Calculations on F interstitial in amorphous InGaZnO4 (net charge -1, twofold-coordinated fluoride, F–In distances 2.21 and 2.32 Å) with DFT (r2SCAN) (remark: a learned potential made the glass) yield a wavenumber of the highest harmonic normal mode of the defect in a frozen host of 362 cm⁻¹ and a Bader charge on that F atom of -0.81 e.

With DFT (r2SCAN), we obtain for interstitial oxygen in amorphous indium gallium oxide (In:Ga = 1:5) (charge -2, as an oxide ion, with O bonded to Ga at 1.85 Å, Ga at 1.94 Å, Ga at 2.01 Å) (remark: a learned potential made the glass) a wavenumber of the highest harmonic normal mode of the defect in a frozen host of 644 cm⁻¹ and a Bader charge on that O atom of -1.30 e.